DFT results

Q: What does r²SCAN on r²SCAN+rVV10 geometries give for the reaction Si-O + HCl → Si-Cl + H-O of one molecule with one Si-O bond in Al2SiO5 in non-crystalline form (at one 1.57 Å bond picked for a low transition state, with the attacked Si bonded to 4 O, and the leaving O to 1 Si and 1 Al at an angle of 134° to the bond) (remark: barely checked against measurements; a learned potential made the glass; other bonds change too; probably about 0.2 eV too low, to judge by coupled cluster on molecules; the search is unsure in glasses with a metal; the attacked bond doesn't fully break)?
A: The Ea (from the molecule's lowest state next to the bond) is 0.61 eV.

Q: What does PBEsol on HSE06 geometries give for an N vacancy (charge -1; 3.6 Å into the GaN from the interface at the N face (000-1) of GaN; nearest its centre are Ga at 1.8 Å, Ga at 1.8 Å and Ga at 1.8 Å) in a stack of Al0.25Ga0.75N coherently grown on (0001)-oriented GaN (remark: atoms' shifts narrowly missed their lab check; one small model of the interface; the alloy is an ordered stand-in)?
A: The defect-induced N 1s XPS binding energy shift in the initial-state approximation, averaged over 4 atoms located 3.3 Å from the center of the defect is -0.49 eV and the defect-induced initial-state N 1s CLS of a single atom at 3.4 Å from the centre of the defect is -0.68 eV.

Q: What does RPBE//r²SCAN+rVV10 give for the ligand transfer F* + AlCl(CH3)2 → CH3* + AlFCl(CH3), which hands CH3 to a top La atom (originally bonded to 9 F; already with 1 CH3 in place of as many F) on LaF3(0001) (1.33 nm² cell) (remark: r2SCAN+rVV10 missed its lab check on barriers; a higher saddle may lie on the way; a lower path may exist; the ligand ends on another atom)?
A: The overall activation barrier including product desorption (maximum energy increase from any state to a subsequent one) is 2.14 eV.

Task: estimate the RPBE on r²SCAN geometries result for Zr in solid solution in niobium trialuminide in No. 139 (rich limits set by the pure elements or spontaneous vacancies, ignoring other compounds) (remark: the same calculation in r2SCAN missed its lab check).
Answer: activation energy for Al-vacancy-mediated diffusion at equilibrium under Nb-rich conditions, referenced to the most stable site 2.92 eV and equilibrium activation energy for diffusion by the Al vacancy mechanism, relative to its most stable site (Al-rich limit) 5.71 eV